{"compound": "(100) surface of HfF4", "system": "ligand transfer F* + CCl4 → Cl* + CFCl3, which hands Cl to a top Hf atom (originally bonded to 6 F), 1.52 nm² cell", "method": "r²SCAN+rVV10", "ΔE_ZPE for the barrier measured from the adsorbed state [eV]": -0.01, "change in zero-point energy from the separated reactants to the transition state [eV]": 0.02, "ZPVE correction to the adsorption energy before reaction [eV]": 0.03, "zero-point energy correction to the reaction energy, from separated reactants to separated products [eV]": 0.02}
{"compound": "CuAlP2S6 monolayer isostructural with monolayer CuInP2S6", "system": "uniform polarization reversal at fixed lattice, starting with the dipole pointing up, s is the path length over all atoms", "method": "r²SCAN+rVV10", "remark": "not checked against measurements", "relative energy ΔE at path coordinate s = 0.26 Å [meV per 10-atom cell]": 24.0, "relative energy ΔE at path coordinate s = 0.52 Å [meV per 10-atom cell]": 70.4, "relative energy ΔE at path coordinate s = 0.78 Å [meV per 10-atom cell]": 120.5, "relative energy ΔE at path coordinate s = 1.02 Å [meV per 10-atom cell]": 155.0, "relative energy ΔE at path coordinate s = 1.3 Å [meV per 10-atom cell]": 166.3}
{"compound": "amorphous In-Zn oxide (In:Zn = 1:5)", "system": "Zn atom (bonded to 4 O at 1.93 to 2.03 Å), defect-free, quenched sample 6", "method": "LAK on r²SCAN geometries", "remark": "such values missed their lab check; a learned potential made the glass", "⁶⁷Zn quadrupole coupling C_Q (eQV_zz/h) [MHz]": 12.4}
{"compound": "reaction of Ga(CH3)3 with CH3CH2OH to form Ga(CH3CH2O)(CH3)2 and CH4 in the gas phase", "method": "CCSD(T)//ωB97X-D3(BJ)", "reaction enthalpy ΔHr (298 K) [kJ/mol]": -91.7}
{"compound": "amorphous GaZnO_x (Ga/Zn = 2/1)", "system": "Ga atom (bonded to 4 O; 3.94 Å from the defect) at an O vacancy (charge 0; the missing O was bonded to 2 Ga and 1 Zn; nearest metals Zn at 1.3 Å, Ga at 1.6 Å, Ga at 2.8 Å, Ga at 3.2 Å and Ga at 3.5 Å)", "method": "DFT (r2SCAN)", "remark": "such values missed their lab check; a learned potential made the glass; includes a lasting rearrangement of the glass", "⁷¹Ga quadrupolar coupling constant C_Q [MHz]": -22.7, "EFG asymmetry parameter η": 0.45}
{"compound": "AuAl2", "space_group": "Fm-3m, cubic", "system": "vacancy-mediated W diffusion, on Al's site, paired with a vacancy of Al", "method": "RPBE on r²SCAN geometries", "remark": "not checked against measurements; activation energies built on it missed their lab check", "activation energy for migration in three dimensions [eV]": 2.22, "E_saddle,max (solute hops) − E_min (solute–vacancy pair) [eV]": 2.23}
{"compound": "reaction of GaClF2 with HCl to form GaCl2F and HF in the gas phase", "method": "ωB97M-V//ωB97X-D3(BJ)", "reaction enthalpy ΔHr (298 K) [kJ/mol]": -30.2, "Gibbs free energy change for the reaction at 100 °C and 1 bar [kJ/mol]": -29.1, "Gibbs free energy change for the reaction at 200 °C and 1 bar [kJ/mol]": -28.9, "Gibbs free energy change for the reaction at 300 °C and 1 bar [kJ/mol]": -28.6, "Gibbs free energy change for the reaction at 400 °C and 1 bar [kJ/mol]": -28.3}
{"compound": "regular Hf-O bond near the interface of HfO2-covered GaAs(110)", "system": "1.8 Å into the amorphous HfO2 from interface 1, the upper (110) face of GaAs against HfO2, total charge 0, reaction: Hf-O + H2 → Hf-H + H-O", "method": "RPBE", "remark": "one path at one site in one model; the reactants have a lower arrangement; the products have a lower arrangement; not checked against measurements", "reaction energy ΔEr (EFS − EIS) [eV]": 0.77}